Calculated properties

Formula; System; Functional; Remark; Result
a free-standing (0001) film of 7 cation layers cut from wurtzite (P63mc) AlN; 2×2 cell, with 3 × (OH⁻ added on the positive face and H⁺ added on the negative face), doped with 1 Y for Al per 33 Å² cell, dopants in the middle layers; r2SCAN on r2SCAN+rVV10 geometries; not checked against measurements; solution energy (taking up rock-salt YN and giving off wurtzite AlN) 2.679 eV per Y
substrate-free ZrO2 film 6 cation layers thick, cut parallel to the (-111) plane of the monoclinic P21/c crystal; unpassivated slab, 2×1 in-plane supercell, 2 Y in place of Zr and 1 missing O per 89 Å², dopants in the second cation plane; r2SCAN+rVV10; "not checked against measurements; includes a move of the O vacancy to the surface"; "solution energy E_sol with respect to C-type Y2O3 and monoclinic ZrO2 0.407 eV per Y; doping-induced change in the vacuum level difference (dopant-side surface minus opposite surface) -0.31 eV"